DFT results

formula	space group	system	method	remark	isotropic ²⁷Al hyperfine coupling a [MHz]	axial ²⁷Al hyperfine coupling b (A∥ = a + 2b) [MHz]
wurtzite AlN	P63mc	C on N's site next to a vacancy of N, charge -1, spin 1/2, about Cs symmetry, nucleus: Al with 3 N at 1.89 to 1.91 Å, 3.07 Å from the atom with the most spin	DD-PBE0 on HSE06 geometries	the isotropic part lacks core polarization	191	14.1
alpha-Al2O3	R-3c	Ge on Al's site, charge -2, spin 1/2, about C3 symmetry, nucleus: Al with 6 O at 1.84 to 2.00 Å, 4.52 Å from the atom with the most spin, mean of 3 alike	PBEsol on HSE06 geometries	this charge is never the stable one; the isotropic part lacks core polarization	10.6	0.64
monoclinic hafnium(IV) oxide	-	Al(Hf), charge 0, spin 1/2, about C1 symmetry, nucleus: Al with 6 O at 1.85 to 2.10 Å, part of the defect, 2.1 Å from the atom with the most spin	DD-PBE0 on HSE06 geometries	a lower, rearranged state exists; the isotropic part lacks core polarization	-15.0	0.83
elemental silicon	-	Al(Si)-In(Si) associate, charge -1, spin 1/2, about C3v symmetry, nucleus: Al with 3 Si at 2.39 to 2.40 Å and 1 In at 2.71 Å, part of the defect and with the most spin	DD-PBE0 on HSE06 geometries	the isotropic part lacks core polarization	37.4	29.8
beta-trisilicon tetranitride	-	Al(Si), charge 0, spin 1/2, about Cs symmetry, nucleus: Al with 4 N at 1.81 to 1.91 Å, part of the defect, 1.91 Å from the atom with the most spin	DD-PBE0 on HSE06 geometries	the isotropic part lacks core polarization	-19.2	0.44
alpha-quartz silicon(IV) oxide	No. 154	Al(Si)-Al(Si) associate, charge -1, spin 1/2, about C1 symmetry, nucleus: Al with 4 O at 1.70 to 1.82 Å, part of the defect, 1.82 Å from the atom with the most spin	PBEsol on HSE06 geometries	the isotropic part lacks core polarization	-24.3	0.86